Calculated properties

lanthanum scandium titanium oxide (La2ScTiO6) (Fm-3m, No. 225) by r2SCAN → DOS within ~0.2 eV of EF 0.458 states/eV per atom
Ga5AsSb4 (P4/mmm, No. 123) by PBEsol (remark: doubtful) → DOS within ~0.2 eV of EF 0.447 states/eV per atom
CsCl-type MgY by LDA → DOS within ~0.2 eV of EF 1.199 states/eV per atom, average Fermi velocity 2.887 10⁵ m/s
NbMo4 intermetallic (R-3m, No. 166) by PBE → DOS within ~0.2 eV of EF 0.862 states/eV per atom
MgAgCdSn intermetallic (F-43m, No. 216) by PBE → DOS within ~0.2 eV of EF 0.473 states/eV per atom, average Fermi velocity 10.61 10⁵ m/s
NbCoCu intermetallic (Imma, No. 74), +1.6% biaxial strain in the (001) plane, other dimensions held by LDA → DOS within ~0.2 eV of EF 1.360 states/eV per atom, highest spin moment of any atom 0.001 Bohr magnetons
LuAu2 intermetallic (I4/mmm, No. 139) by PBE → DOS within ~0.2 eV of EF 0.329 states/eV per atom, free-carrier plasma energy averaged over all directions 5.136 eV, ab-plane unscreened plasma frequency 5.083 eV, c-axis unscreened plasma energy 5.241 eV, direction-averaged resistivity scaling figure of merit (ρ0λ) 15.31 10⁻¹⁶ Ω m², ρλ perpendicular to the c-axis 16.29 10⁻¹⁶ Ω m²
rutile vanadium(IV) oxide by LDA → DOS within ~0.2 eV of EF 0.672 states/eV per atom, spin polarisation of the electronic states near the Fermi level 43.43 %, highest spin moment of any atom 0.836 Bohr magnetons